First-principles data

We ran DFT (PBEsol) on IrCo2Al [P4/mmm] (remark: without LO-TO splitting) and found that its highest-frequency Γ mode without LO–TO splitting is 315 cm⁻¹. We ran PET-OMat-S (machine-learned potential) on Tl5BiSe4 [C2/m] (remark: without LO-TO splitting) and found that its highest-frequency Γ mode without LO–TO splitting is 140 cm⁻¹. When trigonal ZnCd₂S₂Te [P3m1, trigonal] is calculated with PET-OMAD-S+D3(BJ) (machine-learned potential) (remark: without LO-TO splitting), the highest-frequency Γ mode without LO–TO splitting is 313 cm⁻¹. We ran DFT (PBEsol) on rhombohedral Ni₄MgP₂ [R3̄m, rhombohedral] (remark: without LO-TO splitting) and found that its highest-frequency Γ mode without LO–TO splitting is 395 cm⁻¹. When tetragonal AuAgFr₂Cl₆ [I4/mmm, tetragonal] is calculated with PET-MAD-S 1.6 (machine-learned potential) (remark: without LO-TO splitting), the highest-frequency Γ mode without LO–TO splitting is 313 cm⁻¹. When monoclinic CsSbF₄ [C2, monoclinic] is calculated with DFT (PBEsol) (remark: without LO-TO splitting), the highest-frequency Γ mode without LO–TO splitting is 490 cm⁻¹. We ran DFT (PBEsol) on Sc2Pd2Ag [P4/mbm] (remark: without LO-TO splitting) and found that its highest-frequency Γ mode without LO–TO splitting is 263 cm⁻¹. When monoclinic GaInAuCa [C2/m, monoclinic] is calculated with DFT (PBEsol) (remark: without LO-TO splitting), the highest-frequency Γ mode without LO–TO splitting is 202 cm⁻¹. When Mn2Rh6B [Fm-3m] is calculated with DFT (PBEsol) (remark: without LO-TO splitting), the highest-frequency Γ mode without LO–TO splitting is 672 cm⁻¹. We ran DFT (PBEsol) on tetragonal In₅Pt [I4/mcm, tetragonal] (remark: without LO-TO splitting) and found that its highest-frequency Γ mode without LO–TO splitting is 179 cm⁻¹. We ran MACE-MPA-0 (machine-learned potential) on tetragonal NiMgP [P4/nmm, tetragonal] (remark: without LO-TO splitting) and found that its highest-frequency Γ mode without LO–TO splitting is 320 cm⁻¹. When tetragonal AlAu₂Ti₅ [I4/mmm, tetragonal] is calculated with EAM (force field) (remark: without LO-TO splitting), the highest-frequency Γ mode without LO–TO splitting is 266 cm⁻¹.